Computed values

otherwise H-covered Si(001)-2×1, band of the Ge-H stretch of GeH bonded to Ge and two Si (one mode per cell) at the reacting site after the step NH3(g) → NH2* + H* (at the two atoms of one dimer (bare Ge and bare Ge)), 2.4 nm² cell by r2SCAN+rVV10 (remark: the product may have lower forms) → ω_harm 2074 cm⁻¹, anharmonic wavenumber estimated from a Morse potential 1994 cm⁻¹, harmonic vibrational frequency upon H-to-D isotopic substitution 1477 cm⁻¹
H⁻ + SiH2(OSiH3)⁺ ion-pair channel of gas-phase (SiH3)2O under electron impact by B2GP-PLYP-D3(BJ)//ωB97X-D3(BJ) (remark: not checked against measurements) → 0 K thermochemical limit for the reaction 10.35 eV
[In(C5H7O2)(H2O)4]2+ in water, octahedral, singlet, ligand bound by 2 carbonyl O; ligand, in any protonation state: acetylacetonate by ωB97M-V/SMD//B3LYP-D4 with no outer waters (remark: a structure keeps a stray imaginary mode) → Wiberg bond order from In to the ligand's carbonyl O 0.41, min. In–O(aqua) Wiberg bond order (WBO) 0.30, maximum indium–water bond order (Wiberg) 0.31
tetragonal BaTiO3 with a 180° domain wall parallel to (110), at -0.5% biaxial strain perpendicular to the polar axis by r2SCAN (remark: the same calculation in r2SCAN+rVV10 missed its lab check) → domain wall width (2ξ, tanh profile) 3.1 Å
gaseous Rh(N2), name: (dinitrogen)rhodium by B2GP-PLYP-D3(BJ)//ωB97X-D3(BJ) (remark: not checked against measurements) → IP_vert 7.51 eV, IP_ad 7.41 eV, electron affinity (vertical) 0.56 eV, electron affinity E(optimized neutral) − E(optimized anion) 1.21 eV, vertical photodetachment energy of the anion 1.22 eV
H-phase Ti2AlN by r2SCAN + Boltzmann transport (remark: this method missed its lab check) → electron mean free path λ along a at 295 K, from the ρλ product and the phonon-limited resistivity 8.59 nm, electron mean free path λ along c at 295 K, from the ρλ product and the phonon-limited resistivity 6.03 nm, current-weighted average electronic mean free path in the a direction at 295 K 9.27 nm, c-axis electron mean free path at 295 K (current-weighted average) 6.75 nm
the reaction Al(C2H5)3Br* + TaBr4* → Al(C2H5)2Br* + Ta(C2H5)Br4* on Al-terminated Al3Ta(110) by RPBE//rev-vdW-DF2 (remark: the barrier may be too low, as DFT didn't follow the whole path) → ΔE‡ from the separately adsorbed reactants 2.22 eV
gas-phase dissociation Ru(allyl)I(CO)3⁻ (rearranged) → Ru(allyl)(CO)3 + I⁻ by ωB97M-V//ωB97X-D3(BJ) (remark: not checked against measurements) → fragmentation energy at 0 K 0.63 eV
gas-phase reaction NbCl5 + CH3OH → Nb(CH3O)Cl4 + HCl by PBE0-D3(BJ)//ωB97X-D3(BJ) (remark: the same calculation in ωB97M-V missed its lab check on activation energies) → enthalpy of activation at 298 K (singlet pathway, from separated reactants) -7.0 kJ/mol
Hf0.5Zr0.5O2 (polar orthorhombic Pca2₁) doped with Lu on 6.25% of the cation sublattice and charge-balanced by vacancies on 1.56% of O sites, relaxed lattice parameters and positions (zero stress), one Hf15Zr15Lu2O63 SQS, no configurational averaging by PBEsol (remark: not checked against measurements) → cell length a 5.248 Å, b lattice parameter 5.045 Å, unit-cell parameter c 5.079 Å
interstitial O in amorphous Ga-Zn oxide (Ga:Zn = 1:5), at a site where it rests at charge 0 as a peroxide ion, with O bonded to Zn at 2.03 Å, Zn at 2.04 Å, Zn at 2.06 Å, and O bonded to Zn at 1.93 Å, Zn at 2.10 Å by HSE06 (remark: a learned potential made the glass; not checked against measurements, and a related check on crystals missed; a single hole may be bound too weakly; one site in one model) → effective Hubbard correlation energy U of the defect -0.47 eV
gas-phase ZnH(CF3) fragmenting into Zn(CF3) and atomic hydrogen by CCSD(T)//ωB97X-D3(BJ) (remark: not checked against measurements) → bond strength (BDE, 0 K) 3.40 eV
gas-phase reaction Al(iBu)Cl2 → AlHCl2 + Me2C=CH2 by CCSD(T)//PBE0-D3(BJ) (remark: not checked against measurements) → enthalpy of reaction at 298 K 110.2 kJ/mol
gaseous BeCl2, name: beryllium dichloride by ωB97X-D3(BJ) → zero-point vibrational energy 0.125 eV
the gas-phase ion-pair formation e⁻ + SiCl2I → SiClI⁺ + Cl⁻ + e⁻ by ωB97M-V//ωB97X-D3(BJ) (remark: not checked against measurements) → 0 K thermochemical limit for the reaction 8.34 eV
N vacancy near the interface of pseudomorphic Al0.5Ga0.5N on GaN(0001), 1.0 Å into Al0.5Ga0.5N from interface 1, Ga-face GaN (0001) / Al0.5Ga0.5N, mixed 1 Al, 3 Ga coordination by HSE06 (remark: one site in one model) → total spin magnetization in charge state +1 0.00 μ_B, d_min(Ga–Ga) across the vacancy, q = +1 3.16 Å
gaseous Ga(thd), thd: 2,2,6,6-tetramethyl-3,5-heptanedionato by ωB97M-V//PBE0-D3(BJ) → spin multiplicity 2S+1 of the electronic ground state 1
Rh + SiH3 dissociation channel of the isolated Rh(SiH3) molecule by B2GP-PLYP-D3(BJ)//ωB97X-D3(BJ) (remark: not checked against measurements; a ground state's spin is unsure; an atom's spin-orbit lowering may be too small) → bond strength (BDE, 0 K) 2.83 eV
the aqueous cleavage of the Si-F bond of SiH3-F by water (helped by HF), 3 further explicit waters, etchant at 1 mol/L, associative path by r2SCAN-D4/SMD//B3LYP-D4 (remark: this method missed its lab check) → free energy of activation ΔG_act (25 °C, max. rise from reactants or any prior minimum) 56.5 kJ/mol, common logarithm of the transition-state theory (TST) rate per bond per second in 1 molar etchant at 25 °C 2.9
the reaction CH2N* → CH2* + N* on Mo(321) by rev-vdW-DF2 (remark: not checked against measurements) → reaction energy at infinite separation of the adsorbed species -0.16 eV
3-layer MoSe2 with AbA BcB CaC stacking, stacking sequence read from the bottom up, capital letters denote anions by r2SCAN+rVV10 (remark: not checked against measurements) → areal binding energy per interlayer interface 21.55 meV/Å²
HfCl4 adsorption on fluorinated rutile-phase SnO2(110) (4.7 F_t and 4.7 F_br per nm²), non-dissociative adsorption, θ = 0.78 nm⁻² by r2SCAN+rVV10 (remark: partly dissociated, with a bond stretched by over 18%; a bond of the surface opens) → length of the shortest adsorbate-to-surface Cl-Sn bond 2.38 Å, length of the shortest adsorbate-to-surface Hf-F bond 2.08 Å, largest change in d(Hf–Cl) from the free to the adsorbed molecule 0.530 Å
c-indium(III) oxide, Li on the In site, most stable configuration of each charge state by HSE06 (remark: not checked against measurements) → ΔE_f (q = 0) at a hydrostatic volume change ΔV/V_0 = -1.5% -53 meV, ΔE_f (q = 0) at a hydrostatic volume change ΔV/V_0 = +1.5% 38 meV, strain-induced change in formation energy of the defect in charge state 0, most favourable orientation, (001) biaxial strain of -2% -292 meV, strain-induced change in formation energy of the defect in charge state 0, most favourable orientation, (001) biaxial strain of +2% -92 meV, change in defect formation energy at -1% strain under uniaxial stress along [110] for charge state 0, most favorable orientation -97 meV, change in defect formation energy at +1% strain under uniaxial stress along [110] for charge state 0, most favorable orientation -12 meV
gaseous PH2(NCO), name: (isocyanato)phosphine by ωB97M-V//ωB97X-D3(BJ) → E(cation//cation) − E(cation//neutral) -0.60 eV
the product complex of the gas-phase ligand exchange GaF3 + AlCl3 → GaClF2 + AlCl2F, singlet by ωB97M-V//ωB97X-D3(BJ) (remark: not checked against measurements) → relative enthalpy at 298 K (vs. separated reactants) -240.6 kJ/mol
clean Ru(0001) single-crystal surface, ordered monolayer of the carboxylic acid C9H18O2 (R-COOH → RCOO* + ½ H2, R = octyl), coverage 4.54 molecules nm⁻², 2 per surface cell by optB88-vdW on rev-vdW-DF2 geometries (remark: this kind of calculation missed its lab check; such changes were mostly too negative; noisy by about 0.05 eV) → ΔWF upon coating -1.47 eV
post-reaction complex of the gas-phase protolysis NbF5 + HI → NbF4I + HF, multiplicity = 1 by ωB97X-D3(BJ) → Nb–F distance (bond broken in the reaction) 2.38 Å, Mayer bond order of the reaction's scissile Nb–F bond 0.24, H–I distance (bond broken in the reaction) 2.59 Å, Mayer bond order of the reaction's scissile H–I bond 0.07, r(Nb–I) for the bond made in the reaction 2.72 Å, Nb–I Mayer BO (bond made in the reaction) 1.02
Si0.5Ge0.5(100), with OH on each dimer's Si and H on its Ge, on alternate sides of the row, reaction O-H* + SiMe3(NMe2) → O-SiMe3* + HNMe2 (first ligand exchange), 1.22 nm² surface cell by r2SCAN+rVV10 (remark: one random arrangement of the alloy) → TS distance between the H and N atoms that become bonded 1.04 Å, TS distance between the Si and O atoms that become bonded 2.31 Å, d(O–H) at the TS (bond cleaved) 1.69 Å, d(Si–N) at the TS (bond cleaved) 1.90 Å, lower bound on ν_imag at the transition state 98 cm⁻¹
amorphous SiO2 with 4.1 OH per nm², reaction O-H* + HfCl4 → O-HfCl3* + HCl at a full inhibitor layer of (3-aminopropyl)triethoxysilane (bound by APTES + H* → SiC7H18NO2* + C2H6O; 1.4 per nm²), 1.45 nm² cell by rev-vdW-DF2//r2SCAN+rVV10 (remark: not checked against measurements; from a constrained structure, not a true saddle; one patch of a glass that a learned potential made; the products lie above the transition state; the slab has a lower form) → E_TS − E(separated reactants) -0.49 eV, increase in TS energy caused by the inhibitor, relative to the uninhibited surface, each at its best site -0.02 eV
tungsten disilicide (WSi2) (I4/mmm, No. 139), free-standing 0.95 nm diameter [110] nanowire, longitudinal transport at 300 K, one 24-atom W8Si16 unit per period by PBEsol on rescaled r2SCAN geometries (remark: not checked against measurements; partly reconstructed from the ideal cut) → ballistic Landauer conductance at μ − E_F = -0.2 eV 2.87 G₀, ballistic Landauer conductance at μ − E_F = -0.1 eV 2.40 G₀, ballistic Landauer conductance at μ − E_F = +0.1 eV 2.68 G₀, ballistic Landauer conductance at μ − E_F = +0.2 eV 2.64 G₀
interstitially incorporated K in H-containing amorphous SiOCN (11% H), charge q = +1, E_F − E_VBM = E_g/2, mean of the per-cell minimum-energy sites by r2SCAN (remark: not checked against measurements; the glass is a bond-switching model) → solution energy relative to bulk K -1.74 eV, dissolution energy with respect to a free K atom -2.58 eV
Hf0.75Zr0.25O2 (polar orthorhombic Pca2₁) doped with Ba on 3.12% of the cation sublattice and charge-balanced by vacancies on 1.56% of O sites, no applied stress, random alloy modelled by one Hf23Zr8BaO63 SQS, single-domain, axis convention: 1 the longest axis, 3 parallel to P on the fluorite-referenced branch by r2SCAN+rVV10 (remark: not checked against measurements) → elastic tensor component C11 380 GPa, elastic tensor component C22 370 GPa, elastic tensor component C33 371 GPa, elastic tensor component C23 120 GPa, elastic tensor component C13 111 GPa, elastic tensor component C12 142 GPa